DFT results

With PET-OMat-S (machine-learned potential), we obtain for RuFe₃Al₄ (P4/mmm) a bulk modulus of 165 GPa.
Calculations on Al₄GaP₅ (I-4) (on the lattice of Al4GaAs5) with r2SCAN yield a bulk modulus of 54 GPa.
Calculations on ZnPtSn (F-43m) with r2SCAN yield a bulk modulus of 121 GPa.
With HSE06, we obtain for ScNi₂Zn (P4/mmm) a bulk modulus of 128 GPa.
With PET-OMAD-S (machine-learned potential), we obtain for NbMoCdC (P-3m1) a bulk modulus of 143 GPa.
With r2SCAN, we obtain for CoAu4Ni2Cu (P4mm) (remark: doubtful) a bulk modulus of 162 GPa.
Calculations on Ca₂Pd₂Sn₃Pb (Cm) with PET-OMat-S (machine-learned potential) yield a bulk modulus of 52 GPa.
Calculations on WVSi₃C₅ (P3m1) with PET-OMat-S (machine-learned potential) yield a bulk modulus of 205 GPa.
Calculations on Ti4InAs3 (P63/mmc) with PBEsol yield a bulk modulus of 111 GPa.
With GAM, we obtain for Cu₃PS₄ (P-43m) a bulk modulus of 57 GPa.
Calculations on Ni₃Sn₂In (Cmcm) with PET-OMat-S (machine-learned potential) yield a bulk modulus of 105 GPa.
Calculations on RbInBiH (P3m1) (on the lattice of CsInBiH) with rev-vdW-DF2 yield a bulk modulus of 14 GPa.
Calculations on HfCrAu₆ (P4/mmm) with MACE-MPA-0 (machine-learned potential) (remark: not the ground state) yield a bulk modulus of 130 GPa.
With r2SCAN, we obtain for Y2BiO2 (I4/mmm) a bulk modulus of 76 GPa.
Calculations on SrAsP₂ (P-1) (on the lattice of BaAsP2) with r2SCAN yield a bulk modulus of 29 GPa.
With PET-OMAD-S (machine-learned potential), we obtain for In₃Ga₂BSb₆ (P3m1) a bulk modulus of 48 GPa.